Calculated properties

When the tin-yttrium pair (Sn_Hf–Y_Hf) in baddeleyite-type hafnium oxide (charge 0, spin 1/2, about C1 symmetry, nucleus: Hf with 7 O at 2.03 to 2.20 Å, 2.2 Å from the atom with the most spin) is calculated with HSE06, the net spin on the atom (in its Voronoi cell) is -0.006 electrons, the net p spin on the atom (in its PAW sphere) is -0.001 electrons and the net d spin on the atom (in its PAW sphere) is -0.005 electrons. When silver incorporated on the silicon sublattice (Ag_Si) in 4H-silicon carbide (4H polytype, charge 0, spin 3/2, on the hexagonal site of Si, about C3v symmetry, nucleus: Si with 4 C at 1.88 to 1.89 Å, 6.18 Å from the atom with the most spin, mean of 3 alike) is calculated with DD-PBE0 on HSE06 geometries, the net spin on the atom (in its Voronoi cell) is 0.005 electrons. When the vacancy-fluorine pair (V_Ge–F_i) in alpha-germanium (at the measured lattice, charge -1, spin 1, about Cs symmetry, nucleus: Ge with 4 Ge at 2.45 to 2.50 Å, 2.5 Å from the atom with the most spin, mean of 2 alike) is calculated with r²SCAN on HSE06 geometries (remark: the ground state is unsure; probably depends on the cell's size), the net spin on the atom (in its Voronoi cell) is 0.040 electrons. We ran PBEsol on HSE06 geometries on Y on Zr's site next to a vacancy of O in monoclinic ZrO2 [P21/c] (charge 0, spin 1/2, on the O site with 3 Zr at a mean 2.09 Å, about C1 symmetry, nucleus: Y with 6 O at 2.16 to 2.29 Å, part of the defect, 4.08 Å from the atom with the most spin) and found that its net spin on the atom (in its Voronoi cell) is 0.142 electrons. We ran r²SCAN on HSE06 geometries on the magnesium-yttrium pair (Mg_Hf–Y_Hf) in HfZrO4 (HZO) [Pc] (polar orthorhombic phase, Hf and Zr in alternate (001) planes, charge 0, spin 1/2, about C1 symmetry, nucleus: Y with 7 O at 2.14 to 3.00 Å, part of the defect, 4.48 Å from the atom with the most spin) (remark: a lower, rearranged state exists) and found that its net spin on the atom (in its Voronoi cell) is 0.000 electrons. When iron incorporated on the silicon sublattice (Fe_Si) in zincblende SiGe (an ordered alloy, charge 0, spin 2, about C3v symmetry, nucleus: Si with 4 Ge at 2.39 to 2.40 Å, 7.86 Å from the atom with the most spin, mean of 6 alike) is calculated with DD-PBE0 on HSE06 geometries, the net spin on the atom (in its Voronoi cell) is 0.009 electrons. When the sulfur-tin pair (S_Si–Sn_Si) in c-silicon (charge +1, spin 1/2, about C3v symmetry, nucleus: Si with 4 Si at 2.36 Å, 5.85 Å from the atom with the most spin, mean of 3 alike) is calculated with HSE06 (remark: probably depends on the cell's size), the net spin on the atom (in its Voronoi cell) is 0.005 electrons, the net s spin on the atom (in its PAW sphere) is 0.001 electrons and the net p spin on the atom (in its PAW sphere) is 0.001 electrons.